Simulation summary

Q: What does HSE give for tetragonal Mg₄NbPd₅ (P4/mmm)?
A: The density of states N(E) averaged over approximately EF ± 0.2 eV is 0.314 states/eV per atom.

Q: What does HSE12 give for the (001) face of orthorhombic NbPtSi (Pnma) (film thickness 3.7 Å)?
A: The density of states N(E) averaged over approximately EF ± 0.2 eV is 0.384 states/eV per atom.

Q: What does GGA-PBEsol give for the (110) face of tetragonal ordered NiGa₀.₈Al₀.₂ (P4/mmm) (film thickness 4.1 Å)?
A: The density of states N(E) averaged over approximately EF ± 0.2 eV is 0.682 states/eV per atom.

Q: What does r2SCAN+SOC give for the (110) face of tetragonal Ta₃W₄Mo (P4/mmm) (film thickness 11.3 Å)?
A: The density of states N(E) averaged over approximately EF ± 0.2 eV is 0.649 states/eV per atom.

Task: estimate the HSE result for the (112̄0) face of trigonal RhPt₂Ga₂ (P3̄m1) (film thickness 8.2 Å).
Answer: density of states N(E) averaged over approximately EF ± 0.2 eV 0.268 states/eV per atom

Q: What does r²SCAN give for a (100)-cut slab of BaAuNiSn₂ (ca. 9 Å thick, in the ordered crystal's own setting)?
A: The density of states N(E) averaged over approximately EF ± 0.2 eV is 0.700 states/eV per atom.

Task: estimate the r²SCAN result for the (010) face of orthorhombic Pt₃Ni₂Al (Cmmm) (film thickness 5.8 Å).
Answer: density of states N(E) averaged over approximately EF ± 0.2 eV 0.788 states/eV per atom, spin polarization near EF -59.53 % and largest atomic spin magnetic moment 1.248 Bohr magnetons

Task: estimate the r²SCAN result for the (101̄0) face of hexagonal Ru₄Pt (P6₃/mmc) (film thickness 9.4 Å).
Answer: density of states N(E) averaged over approximately EF ± 0.2 eV 1.231 states/eV per atom